DFT results

* CdHgSeTe [R3m], (11-20) surface, 8.9 Å film: GGA-PBEsol electron affinity 4.3 eV